Simulation summary

Crystal & Symmetry & Case & Method & Remark & Result \\
\hline
AgInTe2 & I-42d & W substituting for In, 1 in 8 & MS0 & - & total spin moment per cell 1.071 μ_B; largest on-site spin moment 0.710 μ_B \\
MnHfF6 & Fm-3m, #225 & Ta-on-Hf substitution (TaHf), 1 in every 4 substituted & r2SCAN-L & - & total spin moment per cell 21 μ_B; largest on-site spin moment 4.633 μ_B \\
MgIn2SnO6 & R3 & neutral Mg vacancy, 40-atom cell & LAK & - & total spin moment per cell 2 μ_B; largest on-site spin moment 0.333 μ_B \\
ordered Y3Sc0.5Al0.5N4 & R-3m, #166 & neutral Al antisite on the N site (AlN) (site 2 of 4), 48 atoms per supercell & PBEsol & doubtful: the moment doesn't fit the electron count, so bands are partly filled on this k-mesh & total spin moment per cell 1.074 μ_B; largest on-site spin moment 0.209 μ_B \\
CaCr2HfO6 & R3, #146 & Mn-on-Cr substitution (MnCr) (site 1 of 2), 1 in every 8 substituted & r2SCAN+rVV10 & - & total spin moment per cell 1 μ_B; largest on-site spin moment 3.370 μ_B \\
europium hydride bromide & P4/nmm, #129 & Na-on-Eu substitution (NaEu), 12.5% Na substitution & r2SCAN & - & total spin moment per cell 48 μ_B; largest on-site spin moment 6.727 μ_B \\
ordered In0.25Ga0.75P0.5As0.5 & Pmm2, #25 & neutral P-site vacancy (VP) (next to 2 Ga and 2 In), 32 atoms per supercell & PBEsol & doubtful: two programs disagree under PBEsol & total spin moment per cell 0.487 μ_B \\
Cs2PdH4 & P42/mnm, #136 & neutral H-site vacancy (VH) (site 2 of 2), 28 atoms per supercell & LDA & - & total spin moment per cell 1 μ_B; largest on-site spin moment 0.260 μ_B \\
chalcopyrite silver aluminum disulfide & - & Pb-on-Al substitution (PbAl), 1 in every 8 substituted & r2SCAN & - & total spin moment per cell 0.998 μ_B; largest on-site spin moment 0.129 μ_B \\
ordered In0.4Al0.6P0.2As0.8 & R3m, #160 & neutral As-site vacancy (VAs) (next to 4 In), 40 atoms per supercell & r2SCAN & doubtful & total spin moment per cell 0.926 μ_B \\
cotunnite-type tin(II) chloride & - & Bi-on-Sn substitution (BiSn), 12.5% Bi substitution & LDA & - & total spin moment per cell 1 μ_B; largest on-site spin moment 0.800 μ_B \\
fergusonite gadolinium niobate & - & Sn-on-Nb substitution (SnNb), 1 in every 4 substituted & PBEsol & - & total spin moment per cell 27 μ_B; largest on-site spin moment 6.852 μ_B \\
TiMnIrSn & F-43m, #216 & neutral Sn antisite on the Mn site (SnMn), 32 atoms per supercell & HSE06 & doubtful: the moment doesn't fit the electron count, so bands are partly filled on this k-mesh & total spin moment per cell 0.750 μ_B; largest on-site spin moment 0.108 μ_B \\
double perovskite Ba2MgUO6 & - & F-on-O substitution (FO), 1 in every 18 substituted & r2SCAN & - & total spin moment per cell 0.999 μ_B; largest on-site spin moment 0.821 μ_B \\
ordered Sn0.0625Ge0.75Si0.1875 & P3m1, #156 & neutral Ge-site vacancy (VGe) (site 5 of 12), 64 atoms per supercell & LDA & doubtful & total spin moment per cell 0.196 μ_B; largest on-site spin moment 0.063 μ_B \\
Mn2CoGe & F-43m, #216 & Si-on-Ge substitution (SiGe), 1 in every 8 substituted & r2SCAN & doubtful: a reported test of magnetic order or of stability may not show what is said of it & total spin moment per cell 70.99 μ_B; largest on-site spin moment 3.773 μ_B \\